- ZnCaBaSe3 [P1], P1 ordering, 67% unlike pairs: DFT-HSE06 (remark: doubtful: it includes the strain energy of another functional's geometry) total energy with respect to the Cmcm-ordered phase 88.48 meV/atom